Calculated properties

Zn5Se4Te (Cm), Fe at the Zn position (next to 3 Se and 1 Te), 1 in 15 by HSE06 hybrid DFT -> substitutional energy 0.45 eV
MnPtCu2 (I4/mmm) by PBEsol+DMFT -> largest long-lived d-shell local moment in the paramagnetic state 3.788 Bohr magnetons, maximum instantaneous local moment of a d shell 3.901 Bohr magnetons
RuB (P-6m2), Li substituting for Ru, 1 in 18 by SG4 -> DOS near E_F (about ±0.4 eV) 0.332 states/eV per atom
SnGeSeTe (Pm) by HSE06@PBE -> calculated band gap E_g 0.80 eV
InPt8 (I4/mmm), (100) face, 16.8 Å film by HSE06 hybrid DFT -> DOS near E_F (about ±0.2 eV) 0.741 states/eV per atom
Sr2KRbI6 (R3) by mBJ -> calculated max. energy gap near E_F 5.587 eV, calculated energy separation between the highest filled and lowest empty states 5.587 eV
Al3Cu2NiHfSc2 (Amm2), (010) face, 17.9 Å film by HISS -> E_vac − E_F 3.65 eV
CsCl2 (P-1), neutral Cl vacancy (1-fold site), 30-atom cell by HISS -> calculated energy separation between the highest filled and lowest empty states 3.020 eV, total spin magnetic moment of the cell 1 Bohr magnetons, maximum site-projected spin moment 0.478 Bohr magnetons
Pt7Rh4Ru (P-3m1) by HSE06 hybrid DFT -> formation energy 0.02 eV atom⁻¹
PtBaN (P4_2/mmc), neutral O interstitial defect, 24-atom cell by r2SCAN meta-GGA -> DOS near E_F (about ±0.4 eV) 0.319 states/eV per atom
Ni5Pt3Fe4 (Amm2), neutral Pt monovacancy (next to 6 Fe and 6 Ni), 24-atom cell by PBEsol+DMFT -> largest long-lived d-shell local moment in the paramagnetic state 2.667 Bohr magnetons, maximum instantaneous local moment of a d shell 2.859 Bohr magnetons
NiHf4Ge (I422), (100) face, 12.9 Å film by HSE06 hybrid DFT -> E_vac − E_F 2.98 eV